crystal & space group & method & Ca EFG V$_{zz}$ [10²¹ V/m²] & η$_Q$(Ca) & ν$_{NQR}$ of the highest-frequency ⁴³Ca line [MHz] & quadrupole coupling constant C$_Q$ of ⁴³Ca [MHz] \\
\hline
CaOs$_2$Al$_2$B & #123 & r2SCAN+rVV10 & -2.26 & 0.00 & 0.48 & 2.23 \\